Simulation summary

We ran PBE+U on GdYNi7 (space group R-3m, No. 166) and found that its theoretical Eg sampled on the k-grid (possibly larger than the full-zone gap, set to 0 when less than 0.1 eV) is 0.00 eV.

We ran DFT-PBE on DyNi4P12 (space group Im-3, No. 204) (remark: 4f levels left out) and found that its theoretical Eg sampled on the k-grid (possibly larger than the full-zone gap, set to 0 when less than 0.1 eV) is 0.00 eV.

We ran DFT-r2SCAN on Cd2MnO3 (space group Immm, No. 71) and found that its theoretical Eg sampled on the k-grid (possibly larger than the full-zone gap, set to 0 when less than 0.1 eV) is 0.00 eV.

When AgMn2BiO4 (space group P4/nmm, No. 129) is calculated with DFT-r2SCAN, the theoretical Eg sampled on the k-grid (possibly larger than the full-zone gap, set to 0 when less than 0.1 eV) is 0.00 eV.

We ran PBE+U on EuPd2C2 (space group Fddd, No. 70) and found that its theoretical Eg sampled on the k-grid (possibly larger than the full-zone gap, set to 0 when less than 0.1 eV) is 0.00 eV.

When Na3V6O13 (space group C2/m, No. 12) is calculated with DFT-r2SCAN, the theoretical Eg sampled on the k-grid (possibly larger than the full-zone gap, set to 0 when less than 0.1 eV) is 0.00 eV.

We ran DFT-PBE on Fe2Ir3B (space group P4332, No. 212) and found that its theoretical Eg sampled on the k-grid (possibly larger than the full-zone gap, set to 0 when less than 0.1 eV) is 0.00 eV.

When RbCoAlF6 (space group Imma, No. 74) is calculated with PBE+U, the theoretical Eg sampled on the k-grid (possibly larger than the full-zone gap, set to 0 when less than 0.1 eV) is 3.43 eV.

We ran DFT-r2SCAN on Sm2SbVO7 (space group Imma) (remark: 4f levels left out) and found that its theoretical Eg sampled on the k-grid (possibly larger than the full-zone gap, set to 0 when less than 0.1 eV) is 0.00 eV.

We ran PBE+U on Zn2BiVO6 (space group P-1, No. 2) and found that its theoretical Eg sampled on the k-grid (possibly larger than the full-zone gap, set to 0 when less than 0.1 eV) is 2.77 eV.

When Lu2Fe17C3 (space group R-3m) is calculated with DFT-PBE, the theoretical Eg sampled on the k-grid (possibly larger than the full-zone gap, set to 0 when less than 0.1 eV) is 0.00 eV.

When Li3VF7 (space group R3m, No. 160) is calculated with PBE+U, the theoretical Eg sampled on the k-grid (possibly larger than the full-zone gap, set to 0 when less than 0.1 eV) is 1.98 eV.

We ran DFT-r2SCAN on CrSO4F (space group C2/c, No. 15) and found that its theoretical Eg sampled on the k-grid (possibly larger than the full-zone gap, set to 0 when less than 0.1 eV) is 2.46 eV.

When Ca2V3O8 (space group C2/m) is calculated with DFT-r2SCAN, the theoretical Eg sampled on the k-grid (possibly larger than the full-zone gap, set to 0 when less than 0.1 eV) is 0.39 eV.

When KMn2O3 (space group R-3m, No. 166) is calculated with DFT-r2SCAN, the theoretical Eg sampled on the k-grid (possibly larger than the full-zone gap, set to 0 when less than 0.1 eV) is 0.00 eV.

When Ag2PtV3O8 (space group Cmc21, No. 36) is calculated with DFT-r2SCAN, the theoretical Eg sampled on the k-grid (possibly larger than the full-zone gap, set to 0 when less than 0.1 eV) is 0.00 eV.

When RbCr2Mn2O8 (space group C2/m, No. 12) is calculated with PBE+U, the theoretical Eg sampled on the k-grid (possibly larger than the full-zone gap, set to 0 when less than 0.1 eV) is 0.00 eV.

We ran PBE+U on Mg3NiSi4O12 (space group C2, No. 5) and found that its theoretical Eg sampled on the k-grid (possibly larger than the full-zone gap, set to 0 when less than 0.1 eV) is 4.40 eV.

We ran PBE+U on Zn2Cr2Ta2O9 (space group C2, No. 5) and found that its theoretical Eg sampled on the k-grid (possibly larger than the full-zone gap, set to 0 when less than 0.1 eV) is 0.87 eV.

When La7Co2Ag (space group P4/mbm, No. 127) is calculated with DFT-PBE, the theoretical Eg sampled on the k-grid (possibly larger than the full-zone gap, set to 0 when less than 0.1 eV) is 0.00 eV.

We ran DFT-PBE on MnOs4C2P (space group I4/mcm) and found that its theoretical Eg sampled on the k-grid (possibly larger than the full-zone gap, set to 0 when less than 0.1 eV) is 0.00 eV.

We ran PBE+U on Ba4SrMn5O15 (space group P4/mmm, No. 123) and found that its theoretical Eg sampled on the k-grid (possibly larger than the full-zone gap, set to 0 when less than 0.1 eV) is 0.00 eV.

We ran PBE+U on Ag2VO2F (space group P-1) and found that its theoretical Eg sampled on the k-grid (possibly larger than the full-zone gap, set to 0 when less than 0.1 eV) is 0.53 eV.

We ran DFT-PBE on NdCr2BAs (space group Cmcm, No. 63) (remark: 4f levels left out) and found that its theoretical Eg sampled on the k-grid (possibly larger than the full-zone gap, set to 0 when less than 0.1 eV) is 0.00 eV.